Calculated properties

We ran B3LYP-D4/C-PCM on the intermediate in the aqueous cleavage of the Si-O bond of Si(OH)3-OGa(OH)2(H2O) (a cluster model of a silicate of Ga) by water (helped by H3PO4) (3 further explicit waters, etchant at 1 mol/L, associative path; at this point: adduct) and found that its interatomic distance r(Si-O) for the bond to the departing group is 1.826 Å.
We ran r²SCAN+rVV10//rev-vdW-DF2 on the reaction Ti(NH2)Cp2* → TiCp2(NH)* + H* on N/Ti-terminated TiN(100) (remark: the same calculation in rev-vdW-DF2 missed its lab check) and found that its transition-state energy relative to the adsorbed reactant is 1.09 eV.
We ran PBEsol on r²SCAN geometries on a neutral Ir vacancy in IrAl in Pm-3m (remark: not checked against measurements) and found that its E_f (bulk Ir reference) is 0.62 eV.
When the removal of one surface atom as GeCl2(g) on germanium (110), monolayer hydrogen-terminated (one H per top Ge atom), after 8.8 H per nm² are replaced by chlorine (1.36 nm² cell) is calculated with r²SCAN+rVV10 (remark: not checked against measurements; an upper bound), the removal energy of the most easily removed site found, with surface species providing any ligands is 2.23 eV.
When an O vacancy with added H near the interface of monoclinic HfO2(001) on amorphous SiO2 (2.5 Å into the monoclinic HfO2 from interface 1) is calculated with HISS (remark: one site in one model; a metastable level in HSE06; a nearby site is lower; a lower state of another sort isn't counted; the same calculation in HSE06 missed its lab check), the (+1/0) charge transition level above the VBM of monoclinic HfO2 is 5.37 eV.
When the reaction Y-O + H2 → Y-H + H-O of one molecule with one Y-O bond in a-Y2O3 (at one 2.29 Å bond picked for a low transition state, with the attacked Y bonded to 6 O, and the leaving O to 3 Y at angles of 104° and 151° to the bond) is calculated with PBE0-D3(BJ) on r²SCAN+rVV10 geometries (remark: barely checked against measurements; a learned potential made the glass; probably about 0.2 eV too low, to judge by coupled cluster on molecules; the search is unsure in glasses with a metal; includes the molecule's move from another atom, where it may react more easily; next to no barrier is left with zero-point energy; the attacked bond doesn't fully break), the energy barrier relative to the most stable pre-reaction complex at the bond is 0.04 eV.
We ran CCSD(T)//ωB97X-D3(BJ) on the gas-phase ion-pair formation e⁻ + BPhCl2 → BPhCl⁺ + Cl⁻ + e⁻ (remark: not checked against measurements) and found that its reaction threshold energy from thermochemistry at 0 K is 8.07 eV.
When Ga on Zr's site next to Ge on Zr's site in monoclinic ZrO2 in P21/c (charge -3, atom: O with 1 Ga at 1.93 Å and 2 Zr at 2.13 to 2.16 Å, 1.9 Å from the defect) is calculated with r²SCAN ΔSCF (remark: such values missed their lab check), the O 1s XPS chemical shift vs. the equivalent site in the defect-free crystal is -1.09 eV, the O 1s BE shift referenced to the mean over O sites in the pristine host is -0.87 eV, the initial-state contribution to the O 1s core-level shift relative to the same site in the perfect crystal is -0.93 eV and the core-hole screening component of the oxygen 1s XPS chemical shift vs. the same crystallographic site in the defect-free crystal is -0.16 eV.
We ran r2SCAN meta-GGA on Mn substituting for In at the P core of a 30° Shockley partial in indium(III) phosphide in #216 (Burgers vector 1/6⟨112⟩, line along ⟨110⟩, glide plane (111), core structure: glide set, with its core atoms paired along the line, one defect per 16.7 Å of line) (remark: this method missed its lab check in Si; includes the potential of a charged line, which depends on the cell) and found that its dislocation binding energy for a Fermi level 0.49 eV above the valence band maximum, positive if attractive is 0.31 eV and its dislocation binding energy for a Fermi level 0.99 eV above the valence band maximum, positive if attractive is 0.31 eV.
We ran r²SCAN on HSE06 geometries on Rh on In's site in bixbyite In2O3 in Ia-3 (charge +1, spin 1/2, on the In site with 6 O at a mean 2.18 Å, about Ci symmetry, nucleus: O with 4 In at 2.13 to 2.23 Å, 4.07 Å from the atom with the most spin, mean of 2 alike) (remark: in a test radical the isotropic part was over 25% off the all-electron value) and found that its ¹⁷O isotropic hyperfine coupling constant is -2.52 MHz and its axial component of the ¹⁷O hyperfine tensor, (A∥ − A_iso)/2 is -2.06 MHz.
When a C atom (in C3H7Si; bonded to 2 H and Si, and to 3 Ti of the surface; one of 2 alike) of reacted SiMe3Cl (split into C3H7Si (on Ti), 2 × H (on Ti) and Cl (on Ti)) on adsorbate-free Ti(0001) (coverage 0.84 per nm²) is calculated with r²SCAN+rVV10 (remark: other products may be lower), the minimum C–H bond length is 1.10 Å, the distance from C to its farthest bonded H neighbor is 1.15 Å, the bond length d(C-Si) is 1.94 Å, the shortest C(adsorbate)–Ti(surface) bond length is 2.24 Å, the longest adsorbate–surface C–Ti bond is 2.41 Å and the z coordinate relative to the highest non-hydrogen atom of the slab without adsorbate is 1.7 Å.
When the aqueous cleavage of the Si-O bond of Si(OH)F2-OSi(OH)3 (a cluster model of SiO2) by HF with H3PO4 (3 further explicit waters, etchant at 1 mol/L, its parts already together, associative path) is calculated with LC-ωPBE-D3(BJ)/SMD//B3LYP-D4 (remark: this method missed its lab check), the free energy of activation ΔG_act (25 °C, max. rise from reactants or any prior minimum) is 41.5 kJ mol⁻¹ and the log10(k_Eyring/s⁻¹) per bond at 25 °C with 1 mol/L pre-associated etchant is 5.5.
When the decomposition of surface-bound SiF3N(CH3)2 to surface-bound SiF2N(CH3)2 and F on Si-terminated ZrSi2(021) (c < a < b) is calculated with RPBE//rev-vdW-DF2 (remark: not checked against measurements), the energy change of the surface reaction, each species adsorbed on its own is -0.38 eV.
We ran r²SCAN with HSE06 band edges on Sn on P's site in zinc-blende BP in F-43m (remark: unreliable, as a larger cell changes the relaxation energy greatly; this method missed its lab check on levels) and found that its Franck-Condon shift dFC for capture of an electron by a center of charge 0 is 0.14 eV.
We ran r²SCAN + T-matrix and Boltzmann transport on potassium at a substitutional site (K_Si) in silicon-I (neutral, 1 unpaired electron, K relaxed off the site, 1e20 defects/cm³) (remark: this method missed its lab check; leaves out scattering by the defect's spin or reorientation; rough, as an atom is too loosely held to be harmonic) and found that its mean phonon-defect scattering rate at 1 THz (force-constant perturbation only) is 0.70 ns⁻¹, its mean phonon-defect scattering rate at 1.5 THz (force-constant perturbation only) is 74 ns⁻¹, its mean phonon-defect scattering rate at 2 THz (force-constant perturbation only) is 74 ns⁻¹, its mean phonon-defect scattering rate at 3 THz (force-constant perturbation only) is 130 ns⁻¹, its mean phonon-defect scattering rate at 4 THz (force-constant perturbation only) is 190 ns⁻¹ and its mean phonon-defect scattering rate at 6 THz (force-constant perturbation only) is 190 ns⁻¹.
We ran r²SCAN on r²SCAN+rVV10 geometries on an O atom (in CO; bonded to C) of the adsorbed product of the step W(CO)6 → W(CO)5* + CO* on adsorbate-free Ir(111) (coverage 0.98 per nm²) (remark: the product may have lower forms) and found that its net Bader charge of the oxygen atom in the ground state is -1.11 e, its O Bader charge (core-hole state, incl. hole charge) is -0.69 e and its Bader electrons gained by the adsorbate upon core-hole creation (overestimates the charge transfer) is 0.98.
When a freestanding (101)-oriented Hf0.5Zr0.5O2 thin film 8 cation layers thick, cut from the ferroelectric orthorhombic Pca2_1 phase (polar axis c, Hf and Zr in alternate planes, with 1 × (O replaced by 2 Cl) on each face per 37 Å² cell) is calculated with LDA on r²SCAN+rVV10 geometries (remark: not checked against measurements; includes the effect of the field from its faces' net charge; the bare film is only metastable; it may have no barrier to the lower form; only metastable), the energy of the exchange reaction between the bare film and HCl, evolving H2O, per O replaced by 2 Cl (negative if exothermic) is -2.664 eV.
We ran ωB97M-V//r²SCAN+rVV10 on the reaction Hf(OCH3)4* → Hf vacancy + Hf(OCH3)4(g) at a top Hf atom (originally bonded to 6 F) on HfF4(-111) slab (1.78 nm² cell) (remark: not checked against measurements; a state may be metastable) and found that its desorption energy of the etching product is 3.78 eV.
We ran RPBE on rescaled r²SCAN geometries on a pair of hydrogen interstitials in molybdenum in #229 (108-site supercell, 2.20 Å apart, sharing 2 host neighbours, each H beside 4 Mo) (remark: not checked against measurements) and found that its pair binding energy (positive when binding is favorable) is 0.029 eV.
We ran RPBE on a Ge dangling bond (backed by two Si and one Ge) near the interface of SiO2 on relaxed Si0.75Ge0.25(001) (0.9 Å into the Si0.75Ge0.25 from interface 1, total charge 0, reaction: Ge• + NH3 → Ge-NH2 + H) (remark: one path at one site in one model; the bonds that change differ from those named; the released atom ends up bonded, not free; no saddle lies above both ends; not checked against measurements) and found that its saddle-point energy relative to the neutral dangling bond and NH3 at infinite separation is 1.66 eV.
We ran HISS on a vacancy of Ti in rutile TiO2 in P42/mnm (net spin 2 μB at charge 0 and 1 μB at charge -1) (remark: one charge is never the lowest (negative U); one vibration describes it poorly; depends on the cell's size; the host also self-traps holes; such barriers missed their lab check, and real ones can be far lower) and found that its hole capture barrier Eb (classical, CCD, initial charge state q = -1) is 0.00 eV and its ΔEb for h⁺ capture (Marcus), initial charge state -1 is 0.00 eV.
When boron arsenide in #216 (in biaxial tension in (111), equal strains in the plane, free along its normal) is calculated with r2SCAN meta-GGA, the tension-positive in-plane direct stress along [1-10] at the highest stress reached is 27.8 GPa, the in-plane normal stress component orthogonal to [1-10] at the stress maximum (positive if tensile) is 27.8 GPa, the min. B-As distance at max. stress (neighbors defined at zero strain) is 2.06 Å and the longest B-As distance at maximum stress among pairs that are neighbours in the undeformed lattice is 2.39 Å.
When inward diffusion of H at the Cu(100) surface (the most weakly bound atom of an adsorbed layer of 10.2 H atoms/nm² (6 per cell), with the others left on the surface, from its most stable site on the surface to that up to 2.15 Å deep) is calculated with RPBE on rescaled rev-vdW-DF2 geometries (remark: not checked against measurements; metastable, as a structure with another adatom moved lies lower; a lower minimum on the outer side makes the barrier from there higher; the saddle leads to a state with another adatom moved), the overall ΔE‡ (no ZPE correction) is 0.17 eV.
We ran r²SCAN + transition-state theory with a kT/h prefactor on an O vacancy near the SiO2/Si0.5Ge0.5(001) interface, with Si0.5Ge0.5 strained to Si (5.7 Å into the amorphous SiO2 from interface 1, total charge 0, reaction: Si-Si + H2 → Si-H + H-Si) (remark: one path at one site in one model; not checked against measurements) and found that its decadic logarithm of the ZPVE-corrected rate constant of the reverse reaction in s⁻¹ at 125 °C is -28.8 and its decadic logarithm of the ZPVE-corrected rate constant of the reverse reaction in s⁻¹ at 400 °C is -11.5.
When an O atom (neighbours Zn at 1.88 Å (which has 4 O), In at 2.02 Å (5 O), In at 2.08 Å (6 O); 3.49 Å from the defect) at an O vacancy (charge +2; the missing O was bonded to 4 In; nearest metals In at 2.3 Å, In at 2.7 Å, In at 2.7 Å, In at 2.9 Å and In at 3.5 Å) in a-In-Zn-O (cation ratio In:Zn = 5:1) (1 eV broadening, energy scale calibrated to ZnO's measured peak) is calculated with r²SCAN with half a core hole (remark: not checked against measurements; a learned potential made the glass; includes a lasting rearrangement of the glass), the cross section at the 1st of 5 maxima in the O K-edge NEXAFS spectrum is 0.93 Mb, the cross section at the 2nd of 5 maxima in the O K-edge NEXAFS is 0.73 Mb, the O K-edge absorption cross section at the 3rd of 5 peaks is 0.84 Mb, the cross section at the 4th of 5 maxima in the O K-edge XANES is 0.82 Mb and the cross section at the 5th of 5 maxima in the O K-edge XANES is 0.47 Mb.
When the decomposition of surface-bound CH3CH2OH to surface-bound CH3CHOH and H on Ru(0001) with 2.9 coadsorbed CH2CHCH2 per nm² (1.02 nm² cell) is calculated with optB88-vdW//rev-vdW-DF2 (remark: not checked against measurements), the energy change of the surface reaction, each species adsorbed on its own is -0.04 eV.
We ran optB88-vdW//rev-vdW-DF2 on the elementary step NH3(ads) + Br(ads) → NH2(ads) + HBr(ads) on C54-TiSi2(131) (Si/Ti termination, axes a < b < c) (remark: not checked against measurements) and found that its energy change of the surface reaction, each species adsorbed on its own is 1.79 eV.
When a vacancy of N next to interstitial H in BN in F-43m (charge 0, C3v symmetry, local vibrational mode: the only one, mainly a stretch of B-H) is calculated with RPBE at r²SCAN's lattice, the ω_harm is 3180 1/cm.
When a tantalum–hydrogen defect pair (Ta_Hf–H_i) in monoclinic hafnia in #14 (charge +1, spin 1/2, about C1 symmetry, nucleus: Ta with 7 O at 2.06 to 2.19 Å and 1 H at 2.35 Å, part of the defect and with the most spin) is calculated with PBEsol on HSE06 geometries (remark: transition-metal guests' couplings missed their lab check; this charge is never the stable one; the orbital term is left out, and may be large; the isotropic part lacks core polarization), the ¹⁸¹Ta anisotropic hyperfine parameter b (A∥ = a + 2b) is -60.4 MHz.
When an adsorbed tin cluster of 5 atoms on single-layer MoSe2 (lowest form found, unreacted with the surface) is calculated with DFT (PBEsol) (remark: the same calculation in r2SCAN+rVV10 missed its lab check; the program warned about an electronic state), the cluster binding energy per atom with respect to atoms in vacuum (> 0 if bound) is 2.82 eV.
We ran ωB97X-D3(BJ) on the product complex of the gas-phase ligand exchange Ti(CH3)2Cp2 + AlCl3 → Ti(CH3)Cp2Cl + Al(CH3)Cl2 (singlet) and found that its r(Ti–C) of the scissile bond is 5.66 Å, its Mayer bond order (MBO) of the Ti–C bond cleaved during the reaction is 0.00, its r(Al–Cl) of the scissile bond is 2.32 Å, its Mayer bond order (MBO) of the Al–Cl bond cleaved during the reaction is 0.57, its titanium–chlorine distance for the bond that the reaction forms is 2.46 Å and its Ti-Cl MBO (bond formed on reaction) is 0.64.
We ran r2SCAN meta-GGA on Zr on W's site in W2C in P-31m (remark: not checked against measurements) and found that its Zr impurity formation energy, referenced to bulk Zr and bulk W is -1.37 eV.